Calculated properties

Task: estimate the r2SCAN result for marcasite lithium superoxide (space group Pnnm).
Answer: highest vibration at Γ, without the longitudinal shift 1247 cm⁻¹, share of the strongest infrared line in the strength of all 39 %, strength of the strongest infrared line 256 km/mol per formula unit, strength per volume of all the infrared lines 24.40 km/mol per Å³ and frequency of the strongest infrared line 362 cm⁻¹